Calculated properties

compound & symmetry & method & mean electron mass [m_e] \\
\hline
CsAgCdTe2 & I-4m2 & r2SCAN & 0.19 \\